Simulation summary

| Compound | Symmetry | Case | Functional | Remark | Result |
|---|---|---|---|---|---|
| IrCu₂Al₉ | P4/mmm | neutral iridium vacancy, 48-atom cell, from the pure elements | HSE06 hybrid DFT | doubtful: it includes the strain energy of another functional's geometry | defect formation enthalpy ΔH_f 2.8 eV |
| Ag5Al4 | I4/mmm | (110) surface, 12.3 Å film | DFT-LDA | doubtful | density of states within about 0.2 eV of the Fermi energy 0.317 states/eV per atom |
| Fr₄RbBr₅ | Immm | - | r2SCAN meta-GGA | - | formation energy per atom -2.0 eV per atom |
| Mg₂Cd₂S₃Te | P3m1 | (112̄0) surface, 8.4 Å film | sX-LDA | - | calculated minimum direct band gap 2.182 eV |